Calculated properties

At the HSE06 hybrid DFT level, Sb on N's site in beta-Si3N4 (P63/m) (charge -1, spin 1/2, on the N site with 3 Si at a mean 1.74 Å, about Cs symmetry, nucleus: Sb with 3 Si at 2.36 to 2.39 Å, part of the defect, 2.36 Å from the atom with the most spin) (remark: this charge is never the stable one) shows a ¹²¹Sb quadrupolar coupling constant C_Q of 387 MHz, a η_Q of 0.40, a ∫(ρ↑ − ρ↓) dV over the atom's Voronoi cell of 0.006 electrons, a l = 0 projected spin population in the atom's PAW sphere of -0.001 electrons, a N_p↑ − N_p↓ in the atom's PAW sphere of -0.003 electrons and an atomic d spin population ρ_d (PAW sphere) of 0.004 electrons. At the DD-PBE0 on HSE06 geometries level, Sb_N in alpha-gallium(III) nitride (charge +1, spin 1/2, about C1 symmetry, nucleus: Sb with 4 Ga at 2.40 to 2.48 Å, part of the defect and with the most spin) shows a ¹²¹Sb quadrupolar coupling constant C_Q of -716 MHz and a ∫(ρ↑ − ρ↓) dV over the atom's Voronoi cell of 0.381 electrons. At the r2SCAN on HSE06 geometries level, Sb_Zn in wurtzite zinc(II) oxide (P63mc) (charge +2, spin 1/2, about C3v symmetry, nucleus: Sb with 4 O at 1.99 Å, part of the defect and with the most spin) (remark: this charge is never the stable one) shows a ¹²¹Sb quadrupolar coupling constant C_Q of -27.8 MHz and a ∫(ρ↑ − ρ↓) dV over the atom's Voronoi cell of 0.216 electrons. According to HSE06 hybrid DFT, Sb_Si in low quartz (silicon dioxide) (charge 0, spin 1/2, about C1 symmetry, nucleus: Sb with 4 O at 1.90 to 1.99 Å, part of the defect and with the most spin) has a ¹²¹Sb quadrupolar coupling constant C_Q of -209 MHz, a η_Q of 0.87, a ∫(ρ↑ − ρ↓) dV over the atom's Voronoi cell of 0.380 electrons, a l = 0 projected spin population in the atom's PAW sphere of 0.215 electrons, a N_p↑ − N_p↓ in the atom's PAW sphere of 0.063 electrons and an atomic d spin population ρ_d (PAW sphere) of 0.023 electrons. At the r2SCAN on HSE06 geometries level, the Sb_Si–C_Si complex in diamond cubic silicon (charge 0, spin 1/2, about C3v symmetry, nucleus: Sb with 3 Si at 2.57 to 2.58 Å and 1 C at 2.58 Å, part of the defect, 2.58 Å from the atom with the most spin) shows a ¹²¹Sb quadrupolar coupling constant C_Q of -106 MHz and a ∫(ρ↑ − ρ↓) dV over the atom's Voronoi cell of 0.130 electrons.